Calculated properties

r2SCAN+rVV10 run on amorphous HfO2 surface with an OH density of 6.7 nm⁻², diethylzinc adsorbed on a full inhibitor layer of aniline (bound by aniline + OH* → C6H6N* + H2O; 4.2 per nm²), less one molecule per cell,, 1.19 nm² periodic slab model (remark: one patch of a glass that a learned potential made) finished: shortest distance from the molecule's Zn to an inhibitor's C = 2.96 Å, height of the precursor's Zn above the undisturbed layer's top heavy atom = -1.2 Å, net Bader charge of the adsorbed molecule = -0.02 e